Calculated properties

an As dangling bond (backed by one As, one Ga and one In) near the interface of Al2O3 on As-terminated In0.5Ga0.5As(001), 1.4 Å into the In0.5Ga0.5As from interface 2, the lower As-terminated (001) face of In0.5Ga0.5As against Al2O3, total charge 0, reaction: among the atoms of As-H + HCl, a step that breaks As-H, As-H and Ga-As and forms As-As and H-H by HISS (remark: one path at one site in one model; not checked against measurements) → energy of the initial state relative to the neutral passivated site alone and HCl in the gas -0.70 eV, energy of the final state relative to the neutral passivated site alone and HCl in the gas 0.56 eV
a Si dangling bond (backed by three Si) near the interface of HfSiO4 on Si(001), 0.6 Å into the Si from interface 1, the upper (001) face of Si against HfSiO4, total charge 0, reaction: Si-H + HCl → Si-Cl + H2 by DFT-HSE06 (remark: one path at one site in one model; not checked against measurements) → energy of the initial state relative to the neutral passivated site alone and HCl in the gas 1.02 eV, energy of the transition state relative to the neutral passivated site alone and HCl in the gas 1.47 eV, energy of the final state relative to the neutral passivated site alone and HCl in the gas 0.27 eV, reaction energy from separated reactants to separated products 0.08 eV
model 3 of the SiO2/Si(001) interface, Si dangling bond (backed by three Si, a centre of the Pb family) near the interface, 0.9 Å into the Si from interface 1, total charge 0, reaction: Si-H + HCl → Si-Cl + H2 by r2SCAN+rVV10 (remark: one path at one site in one model; not checked against measurements) → energy of the initial state relative to the neutral passivated site alone and HCl in the gas 0.22 eV, energy of the transition state relative to the neutral passivated site alone and HCl in the gas 1.09 eV, energy of the final state relative to the neutral passivated site alone and HCl in the gas -0.59 eV, reaction energy from separated reactants to separated products -0.78 eV